First-principles data

Within r²SCAN+rVV10, RuSb₂(101) [Pnnm] covered by Ni₃Se₂(101̄1) [R32] (remark: this method failed a lab check: work of separation) is found to have a work of separation (WoS) of 1.29 J m-2.
InP(111)A [F4̄3m] covered by RbDyS₂(0001) [R3̄m], fit 3 was studied in r²SCAN+rVV10, where its work of separation (WoS) equals 0.326 J m-2, its shortest interatomic distance across the interface equals 3.43 angstrom and its interface dipole barrier equals -1.59 eV.
Within r²SCAN+rVV10, Cu₃TaSe₄(110) [P4̄3m] covered by Au(110) [Fm3̄m], fit 2 (remark: this method failed a lab check: work of separation) is found to have a work of separation (WoS) of 1.27 J m-2.
Within r²SCAN+rVV10, I41md NbP(101) on C2/m BaBiO3(10-1) (remark: this method failed a lab check: work of separation) is found to have a work of separation (WoS) of 3.21 J m-2.
Co₂MnAl(100) [Fm3̄m] covered by Sn(110) [I4₁/amd] was studied in r²SCAN+rVV10, where its work of separation (WoS) equals 2.84 J m-2, its shortest interatomic distance across the interface equals 2.48 angstrom and its contact potential difference (CPD) equals 0.182 eV.
Pt₂Ge(101̄0) [P6̄2m] covered by Ac(111) [Fm3̄m] was studied in r²SCAN+rVV10, where its work of separation (WoS) equals 3.56 J m-2, its shortest interatomic distance across the interface equals 2.89 angstrom and its contact potential difference (CPD) equals -1.92 eV.
Within r²SCAN+rVV10, Nb₂AlC(0001) [P6₃/mmc] covered by Sn(110) [I4₁/amd] is found to have a work of separation (WoS) of 3.30 J m-2, a shortest interatomic distance across the interface of 2.86 angstrom and a contact potential difference (CPD) of -0.320 eV.
Within r²SCAN+rVV10, Au(100) [Fm3̄m] covered by V₃Ge(100) [Pm3̄n] is found to have a work of separation (WoS) of 3.35 J m-2, a shortest interatomic distance across the interface of 2.62 angstrom and a contact potential difference (CPD) of -1.54 eV.
Li₃P(101̄0) [P6₃/mmc] covered by GeTe(111) [Fm3̄m], fit 2 was studied in r²SCAN+rVV10, where its work of separation (WoS) equals 0.758 J m-2, its shortest interatomic distance across the interface equals 2.45 angstrom and its interface dipole barrier equals 2.20 eV.
Within r²SCAN+rVV10, Pt₅Se₄(001) [P2₁/c] covered by Pt(110) [Fm3̄m] is found to have a work of separation (WoS) of 2.60 J m-2, a shortest interatomic distance across the interface of 2.46 angstrom and a contact potential difference (CPD) of 0.233 eV.
Pd(111) [Fm3̄m] covered by PdCoO₂(011̄5) [R3̄m] was studied in r²SCAN+rVV10, where its work of separation (WoS) equals 2.59 J m-2, its shortest interatomic distance across the interface equals 2.26 angstrom and its contact potential difference (CPD) equals -1.06 eV.
ZnO₂H₂(010) [P2₁2₁2₁] covered by NiBr₂(0001) [R3̄m] was studied in r²SCAN+rVV10, where its work of separation (WoS) equals 0.264 J m-2, its shortest interatomic distance across the interface equals 2.83 angstrom and its interface dipole barrier equals -0.419 eV.
Within r²SCAN+rVV10, SrRuO₃(010) [Pnma] covered by Mg(0001) [P6₃/mmc], fit 2 is found to have a work of separation (WoS) of 3.21 J m-2, a shortest interatomic distance across the interface of 1.99 angstrom and a contact potential difference (CPD) of -0.906 eV.
Within r²SCAN+rVV10, Ba₂SnO₄(001) [I4/mmm] covered by BeTe(110) [F4̄3m] is found to have a work of separation (WoS) of 0.632 J m-2, a shortest interatomic distance across the interface of 1.47 angstrom and an interface dipole barrier of 2.86 eV.
Im-3m Li(100) on P4/mmm TaRu(110), fit 4 was studied in r²SCAN+rVV10, where its work of separation (WoS) equals 2.30 J m-2, its shortest interatomic distance across the interface equals 2.73 angstrom and its contact potential difference (CPD) equals -1.57 eV.
P21/c NdS2(100) on Pm-3m BaSnO3(100) was studied in r²SCAN+rVV10, where its work of separation (WoS) equals 2.12 J m-2, its shortest interatomic distance across the interface equals 2.46 angstrom and its interface dipole barrier equals 2.16 eV.
Pmn21 Ag3PSe4(010) on P63/mmc Li3As(10-10) was studied in r²SCAN+rVV10, where its work of separation (WoS) equals 0.604 J m-2, its shortest interatomic distance across the interface equals 2.54 angstrom and its interface dipole barrier equals 1.49 eV.
Within r²SCAN+rVV10, ZnGa₂Te₄(100) [I4̄] covered by MoC(101̄0) [P6̄m2] (remark: this method failed a lab check: work of separation) is found to have a work of separation (WoS) of 1.00 J m-2.
Pmmn TaNi3(010) on Im-3m Cr(110) was studied in r²SCAN+rVV10, where its work of separation (WoS) equals 4.79 J m-2, its shortest interatomic distance across the interface equals 2.35 angstrom and its contact potential difference (CPD) equals -0.000242 eV.
Within r²SCAN+rVV10, W(110) [Im3̄m] covered by TiAl₃(112) [I4/mmm], fit 2 is found to have a work of separation (WoS) of 4.90 J m-2, a shortest interatomic distance across the interface of 2.65 angstrom and a contact potential difference (CPD) of -0.807 eV.
Within r²SCAN+rVV10, ErNiSb(100) [F4̄3m] covered by Rb₂CaH₄(001) [I4/mmm] is found to have a work of separation (WoS) of 0.960 J m-2, a shortest interatomic distance across the interface of 1.59 angstrom and an interface dipole barrier of -2.75 eV.
P6/mmm MgB2(10-11) on Fm-3m YP(100), fit 2 was studied in r²SCAN+rVV10, where its work of separation (WoS) equals 1.51 J m-2, its shortest interatomic distance across the interface equals 2.03 angstrom and its contact potential difference (CPD) equals -0.407 eV.
Pm-3m TmMg(100) on C2/m NbTe2(20-1) was studied in r²SCAN+rVV10, where its work of separation (WoS) equals 2.02 J m-2, its shortest interatomic distance across the interface equals 2.88 angstrom and its contact potential difference (CPD) equals -1.95 eV.
Within r²SCAN+rVV10, PtAl(110) [P2₁3] covered by Zr₂Ni(211) [I4/mcm] is found to have a work of separation (WoS) of 4.01 J m-2, a shortest interatomic distance across the interface of 2.46 angstrom and a contact potential difference (CPD) of -0.876 eV.